DFT results

When BaLa2Mn4As4O2 [I4/mmm] (temperature: 300) is calculated with Boltzmann equation in r2SCAN, the r2SCAN average phonon linewidth-to-frequency ratio at 300 K is 1.1 % and the coherence fraction κC/(κP + κC) at 300 K from r2SCAN BTE calculations is 2.15 %.
When Cs3Se4V [Pnma] (temperature: 300) is calculated with Boltzmann equation in r2SCAN, the r2SCAN average phonon linewidth-to-frequency ratio at 300 K is 8.6 %.